{"formula": "gaseous Ag(hfac)(SMe2)", "case": "hfac: hexafluoroacetylacetonato", "xc": "PBE0-D3(BJ)", "shortest Ag-O distance, centre to ligand [Å]": 2.131, "max. Ag-O bond length (central atom to ligand) [Å]": 2.408, "r(Ag-S) between the central atom and the ligand [Å]": 2.383, "IAO net atomic charge on the central silver atom [e]": 0.60, "net atomic charge of the central silver atom by Bader partitioning [e]": 0.57}